Q: What does PBEsol give for GdRhGa [Cmcm, no. 63]?
A: The net magnetic moment μ is 2.4 μB/atom.

Task: estimate the LDA result for WSn2S4Se2 [P-1, no. 2] (atomic ordering with P-1 symmetry).
Answer: density of electronic states g(E) within roughly 0.4 eV on either side of the Fermi level 0.238 states/eV per atom

Q: What does HSE03 give for Ba2GeS3 [C2/c] (remark: doubtful)?
A: The refractive index at a wavelength of 193 nm is 1.759.

Q: What does PBEsol+DMFT give for Ti5Mo3 [P4/mmm, no. 123] (under uniaxial strain of -1.5% in the [001] direction)?
A: The theoretical energy band gap is 0.0 eV.
In experiments on unstrained Ti0.625Mo0.375 (alloy, bcc, Im-3m), the band gap is 0 eV (a metal, no gap).

Task: estimate the r2SCAN result for TiWMn [I4mm, no. 107] ((110) biaxial strain, ε_∥ = +2%, ε_⊥ = 0).
Answer: density of electronic states g(E) within roughly 0.2 eV on either side of the Fermi level 0.399 states/eV per atom, mean carrier speed at the Fermi energy 5.264 10⁵ m/s, strain energy E_s 17.15 meV atom⁻¹ and average in-plane stress (tensile positive) 9.516 GPa

Q: What does vdW-DF2 give for MnFeIr2Co2In2 [I222, no. 23] (remark: doubtful: it includes the strain energy of another functional's geometry)?
A: The E_f is 0.1 eV per atom.

Q: What does r2SCAN give for BaZnSb2 [P4/nmm, no. 129] ((001)-plane biaxial strain: +0.8%)?
A: The atomic volume is 31 Å3/atom.

Q: What does r2SCAN give for TiGeO4 [Cmmm, no. 65] (lattice fixed to that of ZrGeO4)?
A: The electron band mass is 0.47 mₑ.

Task: estimate the MACE-MPA-0 (machine-learned potential) result for ordered Mn3Si1.5Ge0.5 [R3m, no. 160] (P = 12 GPa).
Answer: atomic volume 12 Å3/atom

Q: What does r2SCAN give for Cd6Ag2Ga [P-3m1]?
A: The E_f is 0.1 eV per atom.

Q: What does r2SCAN give for Rb2CdPbTe4 [I-42m, no. 121]?
A: The hole conductivity effective mass (directional harmonic mean) is 0.750 mₑ, the isotropic shear modulus μ (Hill approximation) is 9.15 GPa, the VRH Young's modulus is 23.21 GPa, the C11 is 29.03 GPa and the C12 is 10.29 GPa.

Q: What does r2SCAN give for Ba2PbZr3O9 [C2, no. 5] ((100) biaxial strain, ε_∥ = +3.6%, ε_⊥ = 0)?
A: The theoretical lowest direct bandgap is 4.022 eV.

Task: estimate the MACE-MPA-0+D3(BJ) (machine-learned potential) result for C5H4N2S2 [P21/m].
Answer: E_f 0.0 eV per atom

Task: estimate the PBEsol+DMFT result for Mo4GeC2As [P-6m2, no. 187].
Answer: largest lasting magnetic moment of any d shell in the paramagnetic regime 0.146 μ_B, largest instantaneous d-shell moment m_inst 1.753 μ_B and quasi-particle mass in units of the bare band mass 1.117

Q: What does RPA@PBEsol give for 1T-VTe2 [P-3m1, no. 164] (spin-unpolarized) (remark: doubtful: it includes the strain energy of another functional's geometry)?
A: The energy difference E − E_FM (reference initialized as FM) is -5.52 meV per V atom.

Task: estimate the PET-OMat-S (machine-learned potential) result for Sn4BiAs2 [P1, no. 1].
Answer: lowest Γ-point phonon frequency excluding acoustic modes (imaginary reported as negative) 14.19 cm^-1